Calculated properties

| compound | space group | case | theory | remark | result |
|---|---|---|---|---|---|
| antipolar o-HfO2 (Pbca) with 3.12% of cation sites occupied by Ca and 3.12% by W | - | zero stress, one Hf30CaWO64 special quasirandom structure (SQS) | DFT-LDA | not checked against measurements | shortest edge of the pseudocubic cell 4.952 Å; middle edge of the pseudocubic cell 5.006 Å; longest edge of the pseudocubic cell 5.177 Å |
| bare NiSi(010), in the setting Pnma, whose b is the shortest axis | - | surface Si atom (bonded to 4 Ni, and to Cl and Nb of the adsorbate; 0.1 Å above the adsorbate-free surface's top heavy atom; one of 2 alike) beside reacted NbCl5 (split into Cl3Nb (on Ni and Si), Cl (on Si) and Cl (on Ni and Si)), coverage 0.89 per nm² | r2SCAN on r2SCAN+rVV10 geometries | the thin slab distorts; the surface is metastable, as it has a lower form; other products may be lower | Bader charge of Si (ground state) 0.80 e; Bader charge of Si (with the core hole, counting its charge) 0.11 e |
| sinoite (disilicon dinitride oxide) | - | N-on-O antisite neighboring a N-on-O antisite, charge-state-specific ground-state geometry | HSE06 hybrid DFT | the supercell may bias an open shell's anisotropy; not checked against measurements | transition level above the valence band top at a hydrostatic volume change of -1.5% (+2/+1) 0.207 eV; transition level above the valence band top at a hydrostatic volume change of +1.5% (+2/+1) 0.239 eV; transition level above the valence band top at -2% biaxial strain in the (001) plane (+2/+1) 0.270 eV; transition level above the valence band top at +2% biaxial strain in the (001) plane (+2/+1) 0.340 eV; transition level above the valence band top at -1% strain under uniaxial stress along [100] (+2/+1) 0.228 eV; transition level above the valence band top at +1% strain under uniaxial stress along [100] (+2/+1) 0.206 eV |
| an O vacancy with added S near the interface of amorphous Al2O3 on amorphous InGaZnO4 | - | 5.1 Å into the amorphous Al2O3 from interface 1 | r2SCAN meta-GGA | one site in one model; the glass itself may hold the carrier; the passivant doesn't stay bonded at the defect; the defect moves or rebonds away from this site; includes a wider rearrangement of the stack; an unsure charge correction; the same calculation in HSE06 missed its lab check | transition level above valence band of amorphous InGaZnO4 (+6/+4) 0.38 eV |
| Al7BN8 | Cm | Li-on-B substitution, chemically ordered alloy | HSE06 hybrid DFT | - | highest stable charge 4 e; lowest stable charge -2 e |
| cubic lanthanum oxide | Ia-3 | Nb-on-La substitution, 24d site, 6-fold O coordination, mean distance 2.45 Å | r2SCAN with HSE06 band edges | a charge may not be stable | zero phonon line (hole capture at charge +1) 3.98 eV; relaxation energy (hole capture at charge +1) 1.05 eV; mean phonon energy (hole capture at charge +1) 65 meV; lower bound on the Huang Rhys factor (hole capture at charge +1) 16.0; classical barrier to nonradiative capture (hole capture at charge +1) 2.06 eV; emission width at 300 K (hole capture at charge +1) 0.67 eV |
| Langmuir–Hinshelwood step MoCl4* + Al* → MoCl3* + AlCl* on the (110) surface of Mo precovered with 14.3 Al per nm² | - | supercell area of 1.12 nm² | optB88-vdW//rev-vdW-DF2 | the same calculation in rev-vdW-DF2 missed its lab check on clean surfaces' barriers; the clean surface's value is doubtful; the barrier may be too low, as DFT didn't follow the whole path | energy of the transition state less that on the clean surface, both relative to the gas 2.70 eV |
| interstitial H near the pseudomorphic Al0.5Ga0.5N/GaN(0001) interface | - | 2.7 Å into the GaN from interface 1, the Ga face, (0001), of GaN against Al0.5Ga0.5N, bonded to 1 N at charge +1, bonded to 3 Ga at charge -1, Fermi level at the VBM of GaN, against H2 molecules | r2SCAN meta-GGA | one site in one model; its depth differs with its charge; not checked against measurements | formation energy (charge -1) 4.40 eV |
| hexagonal wurtzite ZnO(0001) surface hydroxylated with 5.6 bridge-bonded OH per nm² | - | reaction O-SnBr3* + H2O → O-SnBr2(OH)* + HBr (co-reactant's ligand exchange; following O-H* + SnBr4 → O-SnBr3* + HBr; the grafted Sn is bonded to one O and one OH of the surface), 1.08 nm² supercell | r2SCAN+rVV10 | not checked against measurements; the polar slab has an unscreened field; the reference surface relaxed to a lower form | adsorption energy before reaction (negative if bound) -1.40 eV |
| reactant complex of the gas-phase abstraction Al(CH3CH(CH3)O)(CH3)2 + O → Al(CH3C(CH3)O)(CH3)2 + OH | - | triplet spin state | PW6B95-D3(BJ)//ωB97X-D3(BJ) | not checked against measurements | enthalpy at 298 K relative to the separated reactants -154.7 kJ/mol |
| α-cristobalite SiO2(101) surface with 4.9 single silanol groups per nm² | - | band of the Si-O stretch of OH bonded to Si (mixed with the bend of OH bonded to Si; motion of the slab's own bonds; the lower in wavenumber of 2 such; one mode per cell) at the reacting site after the step O-H* + Hf(MeCp)2Me(OMe) → O-Hf(MeCp)Me(OMe)* + MeCpH, 1.6 nm² surface cell | rev-vdW-DF2 | such values missed their lab check in r2SCAN+rVV10; the product may have lower forms | harmonic wavenumber 878 cm-1 |
| single copper atom on the (100) face of platinum | - | - | r2SCAN+rVV10 | this method missed its lab check on barriers | hopping diffusion barrier in the easiest direction 0.829 eV; barrier for exchange with a surface atom 0.796 eV |
| amorphous In-Ga-Zn oxide (In:Ga:Zn = 2:1:1) | - | Ga atom (bonded to 4 O; to 5 O without the defect; 2.20 Å from the defect) at an O vacancy holding one H (charge +1; as H on metal; the missing O was bonded to 1 In and 2 Ga; nearest metals Ga at 1.7 Å, Ga at 2.2 Å, In at 2.3 Å, In at 3.0 Å and Zn at 3.4 Å) | HSE06 on r2SCAN geometries | such values missed their lab check; a learned potential made the glass | quadrupole coupling C_Q of ⁷¹Ga 28.4 MHz |
| otherwise H-terminated Ge(001)-(2×1) | - | reaction CH3* + H* → CH4(g) (recombinative desorption) at the two atoms of one dimer (Ge-CH3 and Sn-H), 2.56 nm² supercell | r2SCAN+rVV10 | the surface rearranged as it relaxed | zero-point correction to the activation barrier -0.05 eV; zero-point correction to the reaction energy (to the separated products) 0.04 eV |
| interstitial In in amorphous Zr2Al2O7 | - | q = +1, average of the lowest-energy sites of the cells | r2SCAN meta-GGA | a learned potential made the glass | Bader charge of In 0.95 e; net spin moment 0.0 μB |
| single Mn adatom at a type-A step edge (square microfacet) of Cu(111) | - | - | transition-state theory on PBEsol with r2SCAN+rVV10's prefactor | the same calculation in r2SCAN+rVV10 missed its lab check on barriers | rate per path of hopping along the step's foot (25 °C) 6.2e+07 s⁻¹; rate per path of hopping along the step's foot (100 °C) 5.5e+08 s⁻¹; rate per path of hopping along the step's foot (250 °C) 6.5e+09 s⁻¹; rate per path of hopping along the step's foot (400 °C) 2.6e+10 s⁻¹ |